Simulation summary

Mg2Ir3Zn3 [Amm2], (010) surface, 17.8 Å film by DFT-LDA (remark: doubtful) → workfunction 4.6 eV
LaNiO₄Sr [I4mm], (100) facet, d_slab = 5.7 Å by HSE12 (remark: doubtful: this k-mesh is coarse for a metal) → workfunction 4.7 eV